An unsupported (0001) film with a thickness of 1.19 nm, made of cobalt in P6₃/mmc, #194 (6 atomic layers thick, top surface covered by an ordered fluorine overlayer at 9.6 atoms nm⁻²) was studied in r2SCAN on rescaled PBEsol geometries (remark: not checked against measurements), where its adsorption energy per F atom (against ½ F2, negative if bound, without zero-point energy) equals -3.50 eV.
An unsupported (101) film with a thickness of 1.12 nm, made of copper dialuminide in I4/mcm, #140 (18-atomic-layer slab, Al-terminated on both sides, unrelaxed spacing of 0.34 Å to the subsurface Cu layer, ordered F adlayer of 4.3 atoms/nm² on the top surface) was studied in PBEsol on rescaled r2SCAN geometries (remark: not checked against measurements; for the clean film: partly reconstructed from the ideal cut), where its adsorption energy per F atom (against ½ F2, negative if bound, without zero-point energy) equals -4.22 eV.
Within RPBE on rescaled r2SCAN geometries, a free-standing 0.72 nm thick (0001) film of TaN in P-6m2 (5 atomic layers, both faces Ta-terminated, with 6.7 F atoms/nm² adsorbed in an ordered layer on the top face) (remark: not checked against measurements) is found to have an adsorption energy per F atom (against ½ F2, negative if bound, without zero-point energy) of -4.52 eV.
An unsupported (0001) film with a thickness of 1.28 nm, made of tungsten carbide in P6̄m2, #187 (9 atomic planes, W termination on each side, ordered F adsorption on the top surface at 6.8 atoms nm⁻²) was studied in PBEsol on rescaled r2SCAN geometries (remark: not checked against measurements), where its adsorption energy per F atom (against ½ F2, negative if bound, without zero-point energy) equals -3.86 eV.
Within PBEsol on rescaled r2SCAN geometries, an unsupported (111) film with a thickness of 1.12 nm, made of ruthenium aluminide in Pm3̄m, #221 (13 atomic planes, Al termination on each side, ordered F adsorption on the top surface at 6.5 atoms nm⁻²) (remark: not checked against measurements) is found to have an adsorption energy per F atom (against ½ F2, negative if bound, without zero-point energy) of -4.03 eV.
Within r²SCAN, a free-standing 2.94 nm thick (110) film of MoSi2 in I4/mmm (13 atomic layers, with 5.6 F atoms/nm² adsorbed in an ordered layer on the top face) (remark: not checked against measurements) is found to have an adsorption energy per F atom (against ½ F2, negative if bound, without zero-point energy) of -3.76 eV.